First-principles data

At the HSE06, on the structure from r2SCAN+rVV10 level, CsK7Si8 [#205] shows an ε∞ (HSE06) of 5.23.

At the HSE06, on the structure from r2SCAN level, ZnSc3GaAl2O10 [#15] shows an ε∞ (HSE06) of 3.62.